Q: What does r²SCAN+rVV10//rev-vdW-DF2 give for Mo(NH3)Br* decomposition to Mo(NH2)Br* + H* over Mo/N-terminated β-Mo2N(001) (remark: the same calculation in rev-vdW-DF2 missed its lab check)?
A: The intrinsic activation energy of the surface step, from the adsorbed reactant is 0.85 eV.

Task: estimate the RPBE//rev-vdW-DF2 result for the surface reaction Al(CH3)2_ads → Al(CH3)_ads + CH3_ads over Rh(211).
Answer: intrinsic activation energy of the surface step, from the adsorbed reactant 0.02 eV

Q: What does r²SCAN+rVV10//rev-vdW-DF2 give for the elementary step cyclo[C(CH2CH2)CHCHCHCHCH]* → cyclo[C(CHCH2)CHCHCHCHCH]* + H* on the Ru(10-15) surface (remark: the same calculation in rev-vdW-DF2 missed its lab check)?
A: The intrinsic activation energy of the surface step, from the adsorbed reactant is 0.39 eV.

Q: What does rev-vdW-DF2 give for scission of surface-bound CHCHCHCHCHCHCCH into surface-bound CHCHCHCHCCH and C2H2 on the Al termination of θ-CuAl2(001) (remark: this method missed its lab check; the surface itself rearranges)?
A: The intrinsic activation energy of the surface step, from the adsorbed reactant is 1.65 eV.